DFT results

According to HSE06, orthorhombic PbSbO2At (space group Cmcm) has a calculated bandgap energy of 2.1 eV.
At the r2SCAN+rVV10 level, Ge2SiF8 (space group C2/m) shows a V_zz at the Ge nucleus of -18.9 ×10²¹ V/m², an EFG asymmetry parameter η at the Ge site of 0.09, an absolute value of the nuclear quadrupole coupling constant of germanium of 89.7 MHz, a highest NQR transition frequency for Ge of 14.9 MHz, a V_zz at the Si nucleus of -0.58 ×10²¹ V/m² and an EFG asymmetry parameter η at the Si site of 0.15.
According to r2SCAN+rVV10, rhombohedral K2U3SnS8 (space group R3m) has an effective density of states in the valence band at room temperature of 4.6e+20 per cm³, a VB1–VB2 splitting in the spin channel of the VBM of 0.00 eV and an energy spacing ΔE between the α- and β-spin valence-band tops of 1.13 eV.
At the r²SCAN level, hexagonal Y2Co3Ru (space group P6_3/mmc) shows a Drude plasma energy ħΩ_p of 2.53 eV, an RMS Fermi velocity of 2.59 ×10⁵ m/s, a bulk resistivity × electron mean free path of 22.7 ×10⁻¹⁶ Ω m², a ħω_p,min of 2.10 eV, a largest intraband plasma frequency of 2.72 eV and a figure of merit ρλ along the optimal transport axis of 20.6 ×10⁻¹⁶ Ω m².
According to r2SCAN+rVV10 shifted to the HSE06 gap, monoclinic MnPt2Se6 (space group C2/m) has a refractive index n_c at 589 nm of 3.36, an index of refraction for 589 nm light polarized perpendicular to the bc-plane of 3.95 and an index of refraction for b-polarized light (589 nm) of 4.29.
According to r2SCAN+rVV10, monoclinic Ba3GaI2 (space group C2/m) has a formation energy per atom of -1.2 eV/atom.
At the r²SCAN level, monoclinic BaCaGeO4 (space group P2_1/m) shows an electron effective mass m_e* along the b direction of 0.43 m_0, an electron effective mass along an axis tilted 7 degrees from [101] of 0.50 m_0 and an electron effective mass along an axis tilted 20 degrees from [10−1] of 0.52 m_0.
At the r²SCAN level, monoclinic NaCuSnS3 (space group P2_1/m) shows a V_zz at the Na nucleus of 0.63 ×10²¹ V/m², an EFG asymmetry parameter η at the Na site of 0.70, an absolute value of the nuclear quadrupole coupling constant of sodium of 1.58 MHz, a highest NQR transition frequency for Na of 0.850 MHz, a V_zz at the Cu nucleus of 2.17 ×10²¹ V/m² and an EFG asymmetry parameter η at the Cu site of 0.11.
According to r²SCAN, monoclinic Sc8Ag2In (space group C2/m) has an interstitial electron count per f.u. of 0.28.
At the r²SCAN level, orthorhombic TiNb2Pt (space group Ama2) shows an unscreened intraband plasma energy of 3.29 eV, a minimum Drude plasma frequency over polarization directions of 3.19 eV, an energy of the lowest-lying plasmon of 13.65 eV, a −Re(ε)/Im(ε) at a wavelength of 633 nm of 0.21, a solar-weighted absorptance of an optically thick sample of 33 % and a luminous transmittance of a 10 nm thick film of 13 %.
According to r2SCAN+rVV10, Pt2GeO6 (space group C2/m) has a G of 57.0 GPa, an elastic modulus of 142 GPa, a Poisson coefficient of 0.24, a mass density of 9.02 g/cm3, a bulk modulus B of 53.3 GPa and a universal anisotropy index A^U of 9.4.
At the r²SCAN level, hexagonal YZrNi8B2 (space group P6/mmm) shows a number of 2p electrons per boron atom in filled states of 2.7 and a DOS-weighted average of E − E_F over occupied B 2p states of -4.82 eV.
At the r²SCAN level, cubic Ba3Mg4Au4 (space group I-43m) shows a number of 5p electrons per barium atom in filled states of 6.0, a DOS-weighted average of E − E_F over occupied Ba 5p states of -14.42 eV, a number of 5d electrons per gold atom in filled states of 9.9 and a DOS-weighted average of E − E_F over occupied Au 5d states of -4.78 eV.
At the r²SCAN level, tetragonal Ca4AsPO (space group I4mm) shows an ab-plane effective electron mass of 0.25 m_0 and an electron effective mass along c of 1.1 m_0.
According to r²SCAN, monoclinic Y4Ga2O (space group P2_1/m) has a Drude plasma energy ħΩ_p of 1.93 eV, an RMS Fermi velocity of 3.26 ×10⁵ m/s, a bulk resistivity × electron mean free path of 46.1 ×10⁻¹⁶ Ω m², a ħω_p,min of 1.32 eV, a largest intraband plasma frequency of 2.60 eV and a figure of merit ρλ along the optimal transport axis of 27.7 ×10⁻¹⁶ Ω m².
At the r2SCAN with spin–orbit coupling level, rhombohedral Ba2AlTaS6 (space group R-3m) shows a valence-band spin splitting of 0.00 meV, a valence-band spin-splitting strength α_v of 0.00 eV Å, a conduction-electron spin splitting of 0.00 meV and a spin-splitting parameter α of the conduction band of 0.00 eV Å.